DFT results

PBE-D3(BJ) run on ATO-type SiO2 at 390 K and 4 bar finished: energy above the quartz form = 8.5 kJ/mol per T